Fe$_3$Co$_2$Pd (P4/mmm, tetragonal), (110) facet, t$_{film}$ = 5.8 Å / HSE06 / electronic DOS in a window of about ±0.2 eV centered on the Fermi energy 0.191 states/eV per atom / highest spin moment of any atom 3.377 μB
SrZn2Al6 (P4/mmm), Ca substituting for Sr, 1 in 4 / optB88-vdW (remark: doubtful: it includes the strain energy of another functional's geometry) / energy of substitution -0.03 eV
scheelite-type yttrium orthovanadate, $\mathrm{Ni_{V}}$ center, with 25% nickel / PBEsol+DMFT / maximum PM-phase persistent d-shell moment 0.850 μB / max. d-shell μ$_{inst}$ 1.480 μB
FeCo4Ni2 (Cm) / MGGAC / electronic DOS in a window of about ±0.4 eV centered on the Fermi energy 0.881 states/eV per atom / spin polarization near the Fermi level -70.28 % / highest spin moment of any atom 2.770 μB
L12 CoPt$_3$, $\mathrm{Mn_{Co}}$ center, 1 out of 8 / r²SCAN+rVV10 / energy of substitution -1.47 eV
MgIn$_2$VO$_6$ (R3, rhombohedral), $\mathrm{Mg_{In}}^{0}$ center (site 2 of 2), 40-atom host supercell / HSE06 / electronic DOS in a window of about ±0.4 eV centered on the Fermi energy 0.000 states/eV per atom / total spin moment per cell 3 μB / highest spin moment of any atom 0.825 μB
KZnB3O6 (P-1), point defect Bi_{Zn}, 1 in every 4 substituted / HSE06 (remark: doubtful: two programs disagree under PBEsol) / highest spin moment of any atom 0.177 μB
HfZrAg (I4mm, tetragonal), (110) facet, t$_{film}$ = 9.0 Å / GGA-PBEsol / electronic DOS in a window of about ±0.2 eV centered on the Fermi energy 1.199 states/eV per atom
V$_2$CrCo (P4/mmm, tetragonal), (110) facet, t$_{film}$ = 6.1 Å / N12 / electronic DOS in a window of about ±0.2 eV centered on the Fermi energy 1.439 states/eV per atom / spin polarization near the Fermi level -9.75 % / highest spin moment of any atom 0.689 μB
CoPd4Al5 (P4/mmm), (101) surface, 8.7 Å film / HSE12s / net spin moment 0.13 μB per atom
Cd$_3$Zn$_2$S$_2$Se$_3$ (Cm, monoclinic), $\mathrm{As_{Se}}$ center (next to 1 Cd and 3 Zn), 1 out of 9 / HSE06 (remark: doubtful: a missing or small moment may come from starting with too little spin, or none) / theoretical largest energy gap near the Fermi level 1.544 eV / total spin moment per cell 0.000 μB / highest spin moment of any atom 0.000 μB
Cr$_3$Si$_4$ (I4/mmm, tetragonal), (110) facet, t$_{film}$ = 6.4 Å / r²SCAN / surface energy σ 1.90 J/m2
PdCuIn$_4$ (P4/mmm, tetragonal) / HSE12s / volume per atom 21.6 Å^3/atom
LiTaIrAl (F$\bar{4}$3m, cubic), (110) facet, t$_{film}$ = 6.5 Å / GGA-PBEsol / surface energy σ 2.48 J/m2
VW$_5$Mo$_6$ (Immm, orthorhombic), neutral antisite vanadium on the Mo sublattice (next to 1 V and 7 W), 24-atom host supercell / MS0 / electronic DOS in a window of about ±0.4 eV centered on the Fermi energy 0.478 states/eV per atom
ScHfIr$_2$ (I4/mmm, tetragonal) / HSEsol+SOC / electronic DOS in a window of about ±0.2 eV centered on the Fermi energy 0.283 states/eV per atom / average v$_F$ 7.122 10⁵ m/s